DFT results

transition state for diffusion of F into the Al-terminated θ-CuAl2(001) surface, F overlayer of areal density 9.6 nm⁻² (7 atoms per cell), most weakly held atom between its optimal sites on the surface and no more than 2.15 Å beneath it, remainder left adsorbed by rev-vdW-DF2 (remark: the layer reconstructs the surface, and other reconstructions may be lower; a whole plane shifted sideways, so it may depend on the slab's size; the saddle leads to a state with a displaced host atom) => smaller of the two fluorine normal-mode frequencies transverse to the reaction path with the host immobilized 247 cm^-1, wavenumber ν̃ of the higher of two localised F modes across the path in a static lattice 350 cm^-1